DFT results

With r2SCAN+rVV10, we obtain for the (0001) surface of PtLaP [P63/mmc] a γ_surf of 1.70 J m⁻².